Simulation summary

crystal  space group  system  experiment  theory  remark  calculated band gap [eV]
TlGaSSe  C2/m  -  -  r²SCAN+rVV10  -  0.55
Se1 Te1 Zr1  C2/m  +1.6% [100] uniaxial strain  -  hybrid DFT (HSE06)  doubtful  0.23
W3Mo3Al2C4  P-3m1  -  -  HISS  -  0.00
Al1 Ga2 In2 N5  R3m  -  -  HISS  -  2.32
F1 Ru1 Se1  P3m1  -  -  rVV10  -  0.00
Be1 Cu1 Ga1 Se3  Cm  -  -  PBE0  -  2.47
Ca1 O2  Immm  -  -  hybrid DFT (HSE06)  -  4.25
Al1 B1 N1 P1  P3m1  -  -  GLLB-SC  -  2.23
Cd1 Pb3 S6 Sn2  Pm  -  -  DFT (LDA)  -  0.00
Ca1 Co1 H6 Li1  F-43m  biaxially strained by -2% in the (110) plane  -  mBJ  -  3.47
AgAlO2  P63/mmc  +1.5% biaxial strain in the (11-20) plane  unstrained AgAlO2 (β, cristobalite type): band gap 2.83 eV  M06-2X  -  6.27
B2AsSb  P-4m2  +1.5% shear strain between [100] and [001]  -  WC  -  0.74
Mg2HgZn2Se5  R3m  on the lattice of Mg2HgZn2S5  -  RS-DDH  -  2.09
MgTiO3  R3c  on the lattice of MgSnO3  unstrained MgTiO3 (geikielite, R-3): band gap 3.7 eV  DFT (LDA)  -  3.41
Au2CdGeSeSTe2  Cm  -  -  OFR2  doubtful: the gap is so narrow that the bands may be crossed or inverted  0.14
KNa2TlBrCl3  Pm  +3% biaxial strain in the (001) plane, other dimensions held  -  CAM-B3LYP  -  7.34